orthorhombic BaSrHfTiO6 (Pmmm, orthorhombic) was studied in PBE (remark: doubtful: the cell and its end members may not have kept one structure), where its mixing enthalpy with respect to Cmmm BaSrHf2O6 and Cmmm BaSrTi2O6 equals 11.51 meV per atom.